DFT results

Task: estimate the r2SCAN result for a neutral Ca self-interstitial in Au2Ca3Ga7 in C2/m (36-atom supercell, referenced to the pure elements).
Answer: energy of formation 1.5 eV

Task: estimate the optB86b-vdW result for a neutral vacancy on the Ti sublattice (13-fold site) in Al2PTi6 in P-62m (54-atom supercell, referenced to the pure elements) (remark: doubtful: it includes the strain energy of another functional's geometry).
Answer: energy of formation 2.9 eV

Q: What does revTPSS give for a neutral Sn vacancy in RuSn in Pm-3m (32-atom cell, Sn-rich) (remark: doubtful: it includes the strain energy of another functional's geometry)?
A: The energy of formation is 2.4 eV.

Q: What does r2SCAN+SOC give for a neutral S vacancy (site 4 of 5) in Cd6HgS5Se2 in R3m (42-atom cell, from the pure elements) (remark: doubtful: it includes the strain energy of another functional's geometry)?
A: The energy of formation is 3.1 eV.